Calculated properties

| formula | space group | method | formation energy [eV/atom] |
|---|---|---|---|
| LaIrCu | Imma | DFT (r2SCAN) | -0.50 |
| V2CTe | P63/mmc | DFT-PBEsol | -0.35 |